{"formula": "ScZr2N3", "case": "(10-10) film, about 11 Å thick ({211} on the underlying cubic axes), with P for the outermost N", "xc": "r2SCAN", "calculated band gap [eV]": 0.00}
{"formula": "Sb4S3Te3", "sg": "P2/m", "case": "sheet, 1 layer", "xc": "r2SCAN+D3(BJ)", "ΔH_f [eV atom⁻¹]": -0.13}
{"formula": "Al3N7Sc4", "sg": "No. 8", "case": "neutral vacant aluminum site (site 3 of 3), relative to the pure elements, supercell of 42 atoms", "xc": "LDA", "remark": "doubtful: it includes the strain energy of another functional's geometry", "formation energy [eV]": 7.61}
{"formula": "Br6CrCs2K", "sg": "No. 225", "xc": "PBEsol", "V/N [Å3/atom]": 34.2}
{"formula": "ordered Cd0.5Hg0.5S", "sg": "No. 156", "xc": "r2SCAN", "calculated direct band gap [eV]": 0.631}
{"formula": "CaGeIr2Si (100)", "sg": "No. 129", "case": "4.1 Å thick film", "xc": "MACE-MPA-0 (machine-learned potential)", "γ_surf [J m-2]": 1.25}
{"formula": "AsFeO4", "sg": "No. 5", "case": "cobalt replacing iron, substituted fraction x = 1/4", "xc": "r2SCAN", "net spin magnetic moment per cell [μB]": 1, "maximum atom-resolved spin moment [μB]": 3.893}
{"formula": "Hf3TiSe8", "sg": "R-3m", "case": "sheet, 2 layers", "xc": "vdW-DF3-opt1", "remark": "doubtful: the gap is so narrow that the bands may be crossed or inverted", "calculated band gap [eV]": 0.10}
{"formula": "Pt5Au", "sg": "P4/mmm", "case": "(110) surface, 7.9 Å film", "xc": "HISS", "density of states within about 0.2 eV of the Fermi energy [states/eV per atom]": 0.742}
{"formula": "CuIrMg3 (100)", "sg": "No. 63", "case": "6.7 Å thick film", "xc": "PET-OMAD-S (machine-learned potential)", "remark": "doubtful: the cell's symmetry or starting geometry may have kept it from a lower structure", "γ_surf [J m-2]": 1.18}
{"formula": "CdMgSTe", "sg": "No. 25", "case": "antimony replacing tellurium, substituted fraction x = 1/8", "xc": "LDA", "remark": "doubtful", "net spin magnetic moment per cell [μB]": 0.002, "maximum atom-resolved spin moment [μB]": 0.000}
{"formula": "ScCu3Ga2", "sg": "P63/mmc", "case": "Mn substituting for Sc, 1 in 6", "xc": "PBEsol", "density of states within about 0.4 eV of the Fermi energy [states/eV per atom]": 0.396, "degree of spin polarisation around E_F [%]": -2.32, "net spin magnetic moment per cell [μB]": 3.546, "maximum atom-resolved spin moment [μB]": 3.613}